With r2SCAN+rVV10, we obtain for the ligand transfer F* + SiCl2(CH3)2 → Cl* + SiFCl(CH3)2, which hands Cl to a top Hf atom (originally bonded to 6 F) on ($\bar{1}$11) facet of HfF$_{4}$ (1.78 nm² cell) a length of the new Cl-Hf bond in the product of 2.31 Å.

With r2SCAN+rVV10, we obtain for the ligand transfer F* + SnCl2 → Cl* + SnFCl, which hands Cl to a top Hf atom (originally bonded to 5 F and 3 O) on fluorinated monoclinic HfO2(-111), with 18.3 F per nm² (1.31 nm² cell) (remark: the product has a lower form; the starting site has a lower form; the surface is metastable, as it has a lower form) a length of the new Cl-Hf bond in the product of 2.55 Å.